First-principles data

We ran HSE06 ΔSCF on r2SCAN geometries on a Zn atom (neighbours O at 1.91, 1.91, 1.97 and 2.05 Å; nearest metal In at 2.93 Å) in amorphous InGaZnO4 (cooled at 270 K/ps) (defect-free, quenched sample 4) (remark: not checked against measurements; a learned potential made the glass) and found that its EB(Zn 2p) − ⟨EB(Zn 2p, defect-free film)⟩ is -0.16 eV. When the (111) coherent twin boundary in cubic Ge (No. 227) (εzz = +3% (z ∥ plane normal), enthalpy at the corresponding fixed σzz, repeat distance 34 Å) is calculated with TASK on r2SCAN geometries (remark: not checked against measurements; a shift away from the gap comes only from the repetition), the calculated bandgap narrowing is 0.004 eV, the ΔE_VBM (E_VBM minus that of the perfect crystal) is 0.013 eV and the CBM shift relative to the perfect crystal is 0.009 eV.